DFT results

Y3Cu2Ga (0001) surface in P-3m1, trigonal
functional: RPBE
DFT (RPBE) adsorption energy for H*: -0.32 eV
RPBE-calculated adsorption energy E_ads for CH3: 0.46 eV
difference in adsorption energy (H minus CH3) calculated with the RPBE functional: -0.78 eV

Rb2MgH4 in Pnma, orthorhombic
functional: r²SCAN
theoretical electronic band gap: 4.43 eV

AlPaO4 in I4_1/amd, tetragonal, substitutional N impurity at the O site
functional: the study of a defect (r2SCAN, along one configuration coordinate)
HR factor of the defect: 25.6

SrAl2C2 in P-3m1, trigonal
functional: the study of doping limits (r2SCAN, against HSE06's band edges)
p-type Fermi-level pinning energy above the valence-band maximum: 0.14 eV
n-type doping limit below the conduction band minimum: -0.82 eV

Mn2CoBe3 in P6_3/mmc, hexagonal
functional: r²SCAN
net magnetic moment μ: 0.00 Bohr magnetons per atom

Cu3ZnInSnO6 in P21
functional: HSE06
mean atomic volume: 16.1 Å^3/atom

GaAl4As5 in Cmc21
functional: r2SCAN+rVV10
density: 4.04 g/cc
energy above the convex hull of competing phases: 6 meV per atom
E_coh: 3.90 eV per atom

La2MnTaO6 (100) surface in P2_1/c, monoclinic
functional: r²SCAN
E_surf: 0.72 J/m^2